[DFT-r2SCAN] KGaS2 (I4/mcm, No. 140): volume per atom = 23.2 Å³ per atom